DFT results

When tetragonal perovskite potassium niobate (sheared by +1.8% between the [110] and [001] axes) is calculated with r2SCAN (remark: doubtful: the cells may differ in a second way, such as a distortion that only some of them made, so their differences needn't come from the stated change), the electron band mass is 0.54 mₑ.
When Cu4I3Cl (No. 215) ((001)-plane biaxial strain: -1.5%, cell clamped out of plane) is calculated with GFN1-xTB (tight binding), the electron band mass is 0.21 mₑ.
When Cs4Pd2Te3Se (No. 12) (Cm site ordering, fraction of unlike pairs = 0%) is calculated with r2SCAN+rVV10, the electron band mass is 0.71 mₑ.
When SrCaLa2Ag2Se6 (No. 6) is calculated with PBEsol, the electron band mass is 0.45 mₑ.
We ran HSE06 on Ag2MnSiSSe3 (No. 8) and found that its electron band mass is 0.24 mₑ.
When C8H6I4 (No. 2) (P = 4.5 GPa) is calculated with LDA, the electron band mass is 1.82 mₑ.
We ran r2SCAN on BaLaKS3 (Cmcm) (remark: doubtful: the cell's symmetry or starting geometry may have kept it from a lower structure) and found that its electron band mass is 0.80 mₑ.
When Pb2GeTe3 (No. 71) is calculated with PBEsol, the electron band mass is 0.11 mₑ.